PBEsol gives a sheet of ZnSiCl6 a directional harmonic mean hole mass ⟨1/mh*⟩⁻¹ of 1.830 m₀.